crystal & symmetry & system & functional & remark & result \\
\hline
substitutional N at the O site in low-density amorphous InGaZnO$_4$ (ρ = 4.75 g/cm³) & - & at an O site originally bonded to Ga at 1.84 Å, Ga at 2.02 Å, In at 2.25 Å, Zn at 2.35 Å & r2SCAN meta-GGA & a learned potential made the glass; not checked against measurements, and a related check on crystals missed; the RPA puts such levels lower in energy; one site in one model & transition level below conduction band (+1/-1) 0.72 eV \\
zinc blende GaP & - & phosphorus vacancy, charge 0, spin 1/2, about Cs symmetry, nucleus: P with 4 Ga at 2.35 to 2.37 Å, 2.35 Å from the atom with the most spin, mean of 2 alike & HSE06 hybrid DFT & this charge is never the stable one; the isotropic part lacks core polarization & principal ³¹P hyperfine value (smallest in size) 65.0 MHz; principal ³¹P hyperfine value (middle in size) 67.2 MHz; principal ³¹P hyperfine value (largest in size) 102 MHz \\
clean, distorted cubic TaN(100) surface & - & F atom (bonded to Ta of the surface; one of 2 alike) of reacted F2 (split into 2 × F (on Ta)), coverage 0.65 per nm² & r2SCAN on r2SCAN+rVV10 geometries & the thin slab distorts; the surface is metastable, as it has a lower form; other products may be lower & Bader charge of F (ground state) -0.68 e; Bader charge of F (with the core hole, counting its charge) 0.01 e; adsorbate's gain of Bader electrons with the core hole (which overstates the charge transfer) 0.34 \\
Cu$_2$Cd Laves phase & P6$_3$/mmc & r2SCAN structure & PBEsol + Boltzmann transport with a constant mean free path & not checked against measurements & transverse orbital magnetoresistance Δρ/ρ (averaged over three axes, with field times mean free path at 100 T nm) 4.5 %; transverse orbital magnetoresistance Δρ/ρ (averaged over three axes, with field times mean free path at 1000 T nm) 74 %; longitudinal orbital magnetoresistance Δρ/ρ (averaged over three axes, with field times mean free path at 100 T nm) 2.5 %; longitudinal orbital magnetoresistance Δρ/ρ (averaged over three axes, with field times mean free path at 1000 T nm) 34 % \\
4H-SiC & - & manganese on the silicon site, in its lowest form at each charge & HSE06 hybrid DFT & not checked against measurements & lowest principal value of the elastic dipole (positive if it expands the crystal) (charge -1, Fermi level at the valence band top) 4.3 eV; middle principal value of the elastic dipole (positive if it expands the crystal) (charge -1, Fermi level at the valence band top) 9.3 eV; highest principal value of the elastic dipole (positive if it expands the crystal) (charge -1, Fermi level at the valence band top) 9.3 eV \\
reaction Ru(CH2CHCHCH2)(PhEt)* → Ru(PhEt)* + CH2CHCHCH2* on Ru(10-11) & - & PhEt: ethylbenzene & harmonic transition-state theory on r2SCAN+rVV10//rev-vdW-DF2 & the same calculation in rev-vdW-DF2 missed its lab check on barriers; the barrier may be far too high, as the path may not begin at the reactant's lowest pose; the saddle is mainly another motion than the bond's breaking & log10 of the forward rate constant in s⁻¹ (200 °C) 7.4; log10 of the forward rate constant in s⁻¹ (300 °C) 8.5; log10 of the forward rate constant in s⁻¹ (400 °C) 9.3; log10 of the backward rate constant in s⁻¹ (300 °C, per site at unit coverages) 7.8; log10 of the reaction probability per collision from the gas (300 °C) 0.0 \\
t-Te & - & magnesium interstitial & r2SCAN+rVV10 with HSE06 band edges & a further charge may be stable; a lower state may be missing; this method missed its lab check & highest stable charge 2 e; lowest stable charge 0.00 e \\
the reaction Mo(PhMe)* + O* → Mo* + cyclo[C(CH3)(O)CHCHCHCHCH]* on Mo(110) & - & - & rev-vdW-DF2 & this method puts whole depositions too far uphill & reaction energy (each species adsorbed separately) 1.76 eV \\
the aqueous cleavage of the Ga-P bond of Ga(OH)2(H2O)-PH2 (a cluster model of GaP) by H3PO4 & - & 3 further explicit waters, etchant at 1 mol/L, a path on which the metal first binds the new group & ωB97M-V/SMD//B3LYP-D4 & this method missed its lab check; includes the metal's uptake of water; the metal may hold too few waters & electronic energy of the reactant complex relative to the separated reactants -97.1 kJ/mol; electronic energy of the first transition state relative to the separated reactants (Ga-O forms) -72.3 kJ/mol; electronic energy of the first intermediate relative to the separated reactants (with the bond whole and a new group other than water on the metal) -114.8 kJ/mol; electronic energy of the second transition state relative to the separated reactants (2 H transfers) -30.8 kJ/mol; electronic energy of the second intermediate relative to the separated reactants (with the bond whole and a new group other than water on the metal) -92.2 kJ/mol; electronic energy of the third transition state relative to the separated reactants (Ga-P breaks) -92.4 kJ/mol \\
amorphous SiOCN with 11% H (modelled as Si40O40N18C10H14) & - & over 5 cells of 122 atoms & r2SCAN+rVV10 & the glass is a bond-switching model & density 2.34 g/cm³ \\
Hf$_{0.5}$Zr$_{0.5}$O$_2$:(Y,Nb) in the polar Pca2₁ phase, on 12.5% and 12.5% of cation sites respectively & - & stress-free, one quasi-random Hf12Zr12Y4Nb4O64 cell, uniform polarization reversal through the tetragonal structure & DFT (PBEsol) & not checked against measurements & switching barrier 34.4 meV per formula unit; energy of the reversed state relative to the start, with the dopants left in place -3.5 meV per formula unit; spontaneous polarization (half the charge switched along c) 53.5 μC/cm² \\
H-loss channel forming LuH$_2$⁻ in DEA to gaseous LuH$_3$ & - & - & B2GP-PLYP-D3(BJ)//ωB97X-D3(BJ) & not checked against measurements & thermochemical threshold energy at 0 K 2.10 eV \\